Simulation summary

[hybrid DFT (HSE06)] quartz (silicon dioxide) (P3₂21), P-on-Si substitution, charge 0, spin 1/2, about C2 symmetry, nucleus: O with 2 Si at 1.61 to 1.62 Å, 4.09 Å from the atom with the most spin, mean of 2 alike (remark: this charge is never the stable one): PAW-sphere p spin population of the atom = 0.007 electrons